{"compound": "Ti3Al", "space_group": "I4/mmm, #139", "method": "r2SCAN+rVV10", "DOS within ~0.4 eV of EF [states/eV per atom]": 0.993}
{"compound": "Nb12MoAl3", "space_group": "Pmmm, #47", "system": "neutral vacant niobium site (site 5 of 5), 32-site supercell", "method": "r2SCAN+D3(BJ)-ATM", "DOS within ~0.4 eV of EF [states/eV per atom]": 0.914}
{"compound": "AmOCl", "space_group": "P4/nmm, #129", "system": "iodine on the chlorine site, 1 of 8 replaced", "method": "GGA-PBEsol", "remark": "doubtful", "DOS within ~0.4 eV of EF [states/eV per atom]": 1.401, "spin polarization around the Fermi energy [%]": 100}
{"compound": "Sc2Cu2Zn3", "space_group": "C2/m, #12", "system": "gallium on the zinc site (12-fold site), 1 of 12 replaced", "method": "r²SCAN", "DOS within ~0.4 eV of EF [states/eV per atom]": 0.565}
{"compound": "Ti6Pt7Al16", "space_group": "Fm-3m, #225", "method": "HSE", "DOS within ~0.4 eV of EF [states/eV per atom]": 0.229}
{"compound": "MgPd4As2", "space_group": "P1, #1", "system": "neutral vacant magnesium site (12-fold site), 28-site supercell", "method": "HSE", "DOS within ~0.4 eV of EF [states/eV per atom]": 0.314}
{"compound": "Sc2PdAu", "space_group": "P4/mmm, #123", "system": "hafnium on the scandium site, 1 of 16 replaced", "method": "GGA-PBEsol", "DOS within ~0.4 eV of EF [states/eV per atom]": 0.800}
{"compound": "Sr2NiZn2P3", "space_group": "P63/mmc, #194", "system": "gold on the zinc site, 1 of 12 replaced", "method": "r²SCAN", "DOS within ~0.4 eV of EF [states/eV per atom]": 0.359}
{"compound": "Co4SnSb12", "space_group": "Im-3, #204", "system": "neutral vacant antimony site, 34-site supercell", "method": "rMGGAC", "DOS within ~0.4 eV of EF [states/eV per atom]": 0.203}
{"compound": "Hf4ZnGa", "space_group": "P4/mcc, #124", "system": "silicon on the gallium site, 1 of 4 replaced", "method": "GGA-PBEsol", "DOS within ~0.4 eV of EF [states/eV per atom]": 1.001}
{"compound": "4Hb-TaSe2", "space_group": "P63/mmc, #194", "system": "vanadium on the tantalum site (site 2 of 2), V doping level: 6.25%", "method": "SCAN+rVV10", "DOS within ~0.4 eV of EF [states/eV per atom]": 0.450, "spin polarization around the Fermi energy [%]": 1.76, "highest spin magnetic moment among all atomic sites [μB]": 1.752}
{"compound": "ScHfPtPd", "space_group": "F-43m, #216", "system": "neutral scandium antisite on the hafnium site, 32-site supercell", "method": "GGA-PBEsol", "DOS within ~0.4 eV of EF [states/eV per atom]": 0.803}
{"compound": "Sc3AsTe2", "space_group": "C2/c", "method": "optB88-vdW", "DOS within ~0.4 eV of EF [states/eV per atom]": 0.587}
{"compound": "LaCuO3", "space_group": "R-3c", "method": "GGA-PBEsol", "DOS within ~0.4 eV of EF [states/eV per atom]": 0.270}
{"compound": "V5MoSi2", "space_group": "P-4m2", "system": "Fe substituting for V (site 1 of 2), 1 in 20", "method": "HLE17", "DOS within ~0.4 eV of EF [states/eV per atom]": 1.068}
{"compound": "Pt3Se4", "space_group": "I41/amd, #141", "method": "HISS", "DOS within ~0.4 eV of EF [states/eV per atom]": 0.141}
{"compound": "TiSnSe4", "space_group": "C2/m, #12", "method": "r2SCAN+D3(BJ)", "DOS within ~0.4 eV of EF [states/eV per atom]": 0.334}
{"compound": "PtNi3Si2", "space_group": "P4mm, #99", "method": "GGA-PBEsol", "DOS within ~0.4 eV of EF [states/eV per atom]": 0.247}
{"compound": "Ti2HfCN2", "space_group": "P-3m1, #164", "system": "zirconium on the hafnium site, Zr doping level: 25%", "method": "TASK", "DOS within ~0.4 eV of EF [states/eV per atom]": 0.312}
{"compound": "Zr2BiO2", "space_group": "I4/mmm, #139", "method": "r²SCAN", "DOS within ~0.4 eV of EF [states/eV per atom]": 0.294}
{"compound": "Hf2Si", "space_group": "I4/mcm", "system": "Cd substituting for Si, 12.5% Cd", "method": "r²SCAN", "DOS within ~0.4 eV of EF [states/eV per atom]": 0.529}
{"compound": "ZrIr2Cu", "space_group": "P4/mmm", "system": "neutral C interstitial, 32-atom cell", "method": "HISS", "DOS within ~0.4 eV of EF [states/eV per atom]": 0.274}
{"compound": "Nb2RhAl3", "space_group": "P63/mmc, #194", "system": "neutral niobium antisite on the rhodium site, 36-site supercell", "method": "HSE", "DOS within ~0.4 eV of EF [states/eV per atom]": 0.465}
{"compound": "Au7Ag2", "space_group": "P-31m", "system": "Zn substituting for Au (next to 6 Ag and 6 Au), 1 in 21", "method": "HSE12", "remark": "doubtful", "DOS within ~0.4 eV of EF [states/eV per atom]": 0.241}